DFT results

| compound | space group | method | E_form [eV atom⁻¹] |
|---|---|---|---|
| In6N2P2SbAs | P1 | PBEsol | 0.01 |